Calculated properties

Compound, Symmetry, Theory, Minimum K–Br interatomic distance [Å], Minimum K–Cl interatomic distance [Å], Minimum K–I interatomic distance [Å]
K4IBr2Cl, Imma, r2SCAN+rVV10, 3.22, 3.24, 3.38